With hybrid DFT (HSE06), we obtain for the C–Ti complex (C_Si–Ti_Si) in beta-Si3N4 (charge +1, spin 1/2, about C1 symmetry, nucleus: Si with 4 N at 1.72 to 1.73 Å, 1.72 Å from the atom with the most spin, the lower in isotropic coupling's size of 2 such) (remark: the isotropic part lacks core polarization) a ²⁹Si Fermi contact term of 30.5 MHz and an axial component b of the ²⁹Si hyperfine tensor (A∥ = a + 2b) of 0.69 MHz.

With PBEsol on HSE06 geometries, we obtain for interstitial Ag in 4H-SiC (P63mc) (4H polytype, charge 0, spin 1/2, about Cs symmetry, nucleus: Si with 4 C at 1.87 to 1.90 Å and 1 Si at 2.55 Å, 2.55 Å from the atom with the most spin, mean of 2 alike) (remark: this charge is never the stable one; the isotropic part lacks core polarization) a ²⁹Si Fermi contact term of -30.3 MHz and an axial component b of the ²⁹Si hyperfine tensor (A∥ = a + 2b) of -0.82 MHz.

Calculations on the C–Cu complex (C_O–Cu_i) in α-quartz SiO2 (charge +2, spin 1/2, about C1 symmetry, nucleus: Si with 3 O at 1.59 to 1.60 Å and 1 C at 1.85 Å, 1.85 Å from the atom with the most spin) with hybrid DFT (HSE06) (remark: may be spin-contaminated; the isotropic part lacks core polarization) yield a ²⁹Si Fermi contact term of 34.2 MHz and an axial component b of the ²⁹Si hyperfine tensor (A∥ = a + 2b) of -2.50 MHz.

With DD-PBE0 on HSE06 geometries, we obtain for the Zn–Co complex (Zn_Si–Co_i) in Si-I (charge -1, spin 1, about C3v symmetry, nucleus: Si with 4 Si at 2.35 to 2.36 Å, 4.6 Å from the atom with the most spin, mean of 3 alike) (remark: the isotropic part lacks core polarization) a ²⁹Si Fermi contact term of -3.95 MHz and an axial component b of the ²⁹Si hyperfine tensor (A∥ = a + 2b) of -0.60 MHz.

With hybrid DFT (HSE06), we obtain for the La–vacancy complex (La_Hf–V_O) in zircon-type HfSiO4 (charge +2, spin 1/2, about C1 symmetry, nucleus: Si with 4 O at 1.61 to 1.65 Å, 2.88 Å from the atom with the most spin) (remark: the defect's images may have set the spin's place; the isotropic part lacks core polarization) a ²⁹Si Fermi contact term of 11.7 MHz and an axial component b of the ²⁹Si hyperfine tensor (A∥ = a + 2b) of -0.53 MHz.

With PBEsol on HSE06 geometries, we obtain for the B–O complex (B_Si–O_N) in sinoite (Si2N2O) (charge +1, spin 1/2, about C1 symmetry, nucleus: Si with 1 O at 1.61 Å and 3 N at 1.70 to 1.84 Å, 1.84 Å from the atom with the most spin) (remark: the isotropic part lacks core polarization) a ²⁹Si Fermi contact term of 15.2 MHz and an axial component b of the ²⁹Si hyperfine tensor (A∥ = a + 2b) of 0.15 MHz.

With hybrid DFT (HSE06), we obtain for a Pd atom occupying a Si lattice site (Pd_Si) in zinc-blende SiGe (an ordered alloy, charge -1, spin 1/2, about C1 symmetry, nucleus: Si with 4 Ge at 2.40 to 2.41 Å, 3.79 Å from the atom with the most spin) (remark: not the lowest state that a search found; the ground state is unsure; sensitive to the k-mesh; rough, as it's sensitive to the k-mesh; the isotropic part lacks core polarization) a ²⁹Si Fermi contact term of -37.2 MHz and an axial component b of the ²⁹Si hyperfine tensor (A∥ = a + 2b) of -4.35 MHz.

With PBEsol on HSE06 geometries, we obtain for H in an interstitial position (H_i) in tetragonal ZrSiO4 (I41/amd) (charge 0, spin 1/2, about C1 symmetry, nucleus: Si with 4 O at 1.60 to 1.69 Å, 3.87 Å from the atom with the most spin) (remark: this charge is never the stable one; the isotropic part lacks core polarization) a ²⁹Si Fermi contact term of -7.04 MHz and an axial component b of the ²⁹Si hyperfine tensor (A∥ = a + 2b) of -0.23 MHz.

Calculations on the Si–Si complex (Si_Zr–Si_Zr) in monoclinic ZrO2 (P21/c) (charge -1, spin 1/2, about C1 symmetry, nucleus: Si with 4 O at 1.64 to 1.67 Å, part of the defect, 5.87 Å from the atom with the most spin) with DD-PBE0 on HSE06 geometries (remark: this charge is never the stable one; the isotropic part lacks core polarization) yield a ²⁹Si Fermi contact term of 0.03 MHz and an axial component b of the ²⁹Si hyperfine tensor (A∥ = a + 2b) of -0.05 MHz.